Simulation summary

r²SCAN run on amorphous InGaZnO4 of low density (4.75 g/cm³), O atom (bonded to 1 In and 2 Zn; 3.29 Å from the defect) at interstitial H (charge -1; as a hydroxyl; nearest metals Zn at 2.6 Å, Zn at 2.6 Å, In at 2.7 Å, Ga at 2.8 Å and Ga at 3.1 Å) (remark: such values missed their lab check; a learned potential made the glass; metals trap two of the electrons, and in HSE06 such forms are almost never as stable as charge +1) finished: ¹⁷O quadrupolar coupling constant C_Q = 5.29 MHz, asymmetry parameter η of the electric field gradient tensor = 0.59